Simulation summary

Task: estimate the optB86b-vdW result for barium lead zirconium oxide (Ba2PbZr3O9) (C2, no. 5) (remark: doubtful: it includes the strain energy of another functional's geometry).
Answer: E_f -3.3 eV per atom

Task: estimate the r2SCAN+SOC result for ordered Sr0.5Ca0.5Si2 (I-4m2, no. 119) (remark: doubtful: it includes the strain energy of another functional's geometry).
Answer: E_f -0.4 eV per atom